First-principles data

| formula | case | functional | remark | free-surface segregation energy from a substitutional site in bulk WSi2 (negative if bound) (solute on the WSi2 fracture surface) [eV] |
|---|---|---|---|---|
| Co substituting for W at the coincidence interface of tetragonal WSi2(110) with Si-terminated 3C-SiC(111) | one solute atom per 0.71 nm², matched at 4:9 surface cells, rotated by 0.2°, SiC strained by -1.7% and -2.5% | r²SCAN | not checked against measurements; an idealized interface, with no sites tried inside the SiC | -2.64 |